DFT results

## La5YO9 (Cm)
PBEsol0 results
calculated electronic band gap: 6.02 eV

## TaCuAl2 (I4/mmm, #139), under +2.25% shear between [100] and [001]
optB86b-vdW results
calculated electronic band gap: 0.00 eV

## TaV2N3 (P-6m2, #187)
AM05 results
calculated electronic band gap: 0.00 eV

## MgHg3S2Se2 (P3m1, #156)
PBE0 results
calculated electronic band gap: 1.22 eV